DFT results

Formula & Symmetry & Case & Functional & Surface energy σ [J/m²] \\
\hline
AcGe$_{3}$ & I4/mmm, No. 139 & (301) facet & r2SCAN meta-GGA & 0.76 \\
Pt8Pb & I4/mmm & (101) surface & r2SCAN meta-GGA & 1.40 \\
Hf$_{2}$O$_{7}$Y$_{2}$ pyrochlore & - & (110) facet & r2SCAN meta-GGA & 1.45 \\
Ge$_{2}$O$_{7}$Ta$_{2}$ & Cmc2$_{1}$, No. 36 & (130) facet & r2SCAN+rVV10 & 0.80 \\
CaMgW2N4 & P-3m1 & (0001) surface & r2SCAN+rVV10 & 2.10 \\
Be$_{4}$CuPt & F-43m, No. 216 & (110) facet & r2SCAN meta-GGA & 2.31 \\
InGa4Sb5 & Imm2 & (100) surface & r2SCAN meta-GGA & 0.53 \\
CsOsO4 & Pbcn & (141) surface & r2SCAN+rVV10 & 0.21 \\